Computed values

When LiGeNO (#59) is calculated with r²SCAN, the heat of formation is -1.12 eV per atom.

We ran HSE06 on YSc4AlN6 (Pmmm) and found that its heat of formation is -1.80 eV per atom.